First-principles data

We ran MACE-MPA-0 (machine-learned potential) on Ca2RuCoSn4 in Amm2 (+1% biaxial strain in the (001) plane) and found that its energy relative to the unstrained structure is 1.984 meV atom⁻¹ and its half-trace of the in-plane stress tensor (compression negative) is 1.433 GPa.